the dissociation of adsorbed MoCl₂ into adsorbed MoCl and Cl on N-precovered Mo(110) (7.1 N atoms per nm²) (A = 1.12 nm²) was studied in r2SCAN+rVV10//rev-vdW-DF2 (remark: the same calculation in rev-vdW-DF2 missed its lab check on clean surfaces' barriers; the layer rearranges into a higher form than its reference, and a lower one may exist; the saddle has no imaginary mode on a rigid slab), where its activation barrier from the adsorbed reactant equals 0.01 eV and its reverse activation barrier from the separately adsorbed products equals 0.24 eV.